Simulation summary

Task: estimate the DFT-PBEsol result for monoclinic SnCSi3 (Cm, #8).
Answer: volume 17.7 Å³ per atom

Task: estimate the HSE12s result for cubic Hf2PdAu (Fm-3m, #225) (remark: without LO-TO splitting).
Answer: highest zone-center phonon 123 cm⁻¹

Q: What does N12 give for ScInS2 (P63/mmc) (-3% biaxial strain in the (0001) plane) (remark: without LO-TO splitting)?
A: The highest zone-center phonon is 387 cm⁻¹.

Task: estimate the DFT-HSE06 result for orthorhombic Zn2N (Pnnm, #58).
Answer: volume 12.4 Å³ per atom